First-principles data

r²SCAN ΔSCF on r²SCAN+rVV10 geometries predicts that a C atom (bonded to 2 O and C) of intact adsorbed acetic acid on hydroxylated monoclinic HfO2(-111) surface (2.3 terminal OH/nm², 2.3 bridging OH/nm²) (at a coverage of 0.76/nm²) (remark: not checked against measurements; at best metastable, as a reacted form is lower) has an initial-state C 1s CLS vs. C with 2 O and one C as nearest neighbors in AcOH vapor of 0.86 eV.